Calculations on Hf2Cr4Al3C3 (hafnium chromium aluminum carbide) (C2/c) with r2SCAN meta-GGA yield an elastic stiffness constant C46 of 1.5 GPa. With r2SCAN meta-GGA, we obtain for the Y-Hg compound YHg (Pm-3m) an elastic stiffness constant C11 of 101 GPa, an elastic stiffness constant C12 of 59.7 GPa and an elastic stiffness constant C44 of 40.5 GPa. With r2SCAN meta-GGA, we obtain for GdTiGe (I4/mmm) an elastic stiffness constant C11 of 140 GPa, an elastic stiffness constant C12 of 64.9 GPa, an elastic stiffness constant C13 of 55.1 GPa, an elastic stiffness constant C33 of 165 GPa, an elastic stiffness constant C44 of 56.7 GPa and an elastic stiffness constant C66 of 93.7 GPa. With r2SCAN meta-GGA, we obtain for NaAu(SO4)2 (P21/c) an elastic stiffness constant C11 of 82.4 GPa, an elastic stiffness constant C12 of 21.4 GPa, an elastic stiffness constant C13 of 10.8 GPa, an elastic stiffness constant C22 of 26.4 GPa, an elastic stiffness constant C23 of 21.7 GPa and an elastic stiffness constant C33 of 46.7 GPa. With r2SCAN meta-GGA, we obtain for Ho5Ru19P12 (holmium ruthenium phosphide) (P-62m) an elastic stiffness constant C11 of 346 GPa, an elastic stiffness constant C12 of 201 GPa, an elastic stiffness constant C13 of 156 GPa, an elastic stiffness constant C33 of 325 GPa and an elastic stiffness constant C44 of 122 GPa. Calculations on the Y-Mg-Pd-Au compound Y3Mg3Pd2Au (P-62m) with r2SCAN meta-GGA yield an elastic stiffness constant C11 of 95.6 GPa, an elastic stiffness constant C12 of 64.3 GPa, an elastic stiffness constant C13 of 68.3 GPa, an elastic stiffness constant C33 of 90.8 GPa and an elastic stiffness constant C44 of 26.7 GPa. With r2SCAN meta-GGA, we obtain for SmCr2B6 (Immm) an elastic stiffness constant C44 of 213 GPa, an elastic stiffness constant C55 of 207 GPa and an elastic stiffness constant C66 of 209 GPa. Calculations on the Ba-In-Sn compound BaIn3Sn2 (C2/m) with r2SCAN meta-GGA yield an elastic stiffness constant C11 of 63.8 GPa, an elastic stiffness constant C12 of 20.1 GPa, an elastic stiffness constant C13 of 16.9 GPa, an elastic stiffness constant C22 of 63.1 GPa, an elastic stiffness constant C23 of 34.2 GPa and an elastic stiffness constant C33 of 60.5 GPa. With r2SCAN meta-GGA, we obtain for La2Ni3AuGa4 (P-4m2) an elastic stiffness constant C11 of 156 GPa, an elastic stiffness constant C12 of 55.8 GPa, an elastic stiffness constant C13 of 101 GPa, an elastic stiffness constant C33 of 132 GPa, an elastic stiffness constant C44 of 39.3 GPa and an elastic stiffness constant C66 of 4.4 GPa. Calculations on CaMn2(P2O7)2 (P1) with r²SCAN+U yield an elastic stiffness constant C44 of 20.8 GPa, an elastic stiffness constant C55 of 27.5 GPa, an elastic stiffness constant C66 of 35.5 GPa, an elastic stiffness constant C14 of -1.5 GPa, an elastic stiffness constant C15 of -16.4 GPa and an elastic stiffness constant C16 of -11.2 GPa. Calculations on Ba3Ni(CN)3 (P63/m) with r2SCAN meta-GGA yield an elastic stiffness constant C11 of 92.3 GPa, an elastic stiffness constant C12 of 46.3 GPa, an elastic stiffness constant C13 of 17.8 GPa, an elastic stiffness constant C33 of 106 GPa and an elastic stiffness constant C44 of 12.8 GPa. With r²SCAN+U, we obtain for Cr4OF11 (P1) an elastic stiffness constant C45 of 1.9 GPa, an elastic stiffness constant C46 of -2.4 GPa and an elastic stiffness constant C56 of -36.4 GPa. With r²SCAN+rVV10, we obtain for C12H8CdN2O5 (P-1) an elastic stiffness constant C45 of 0.0 GPa, an elastic stiffness constant C46 of -0.5 GPa and an elastic stiffness constant C56 of 0.1 GPa. With r²SCAN+rVV10, we obtain for CrTiSe4 (chromium titanium selenide) (P2/m) an elastic stiffness constant C11 of 98.8 GPa, an elastic stiffness constant C12 of 22.2 GPa, an elastic stiffness constant C13 of 23.9 GPa, an elastic stiffness constant C22 of 109 GPa, an elastic stiffness constant C23 of 22.1 GPa and an elastic stiffness constant C33 of 33.6 GPa. With r2SCAN meta-GGA, we obtain for SrCu4Zn4 (I4/m) (remark: elastically unstable) an elastic stiffness constant C16 of -4.4 GPa. With r²SCAN+U, we obtain for LiFeSe4O10 (Pnc2) an elastic stiffness constant C44 of 35.5 GPa, an elastic stiffness constant C55 of 30.0 GPa and an elastic stiffness constant C66 of 48.3 GPa.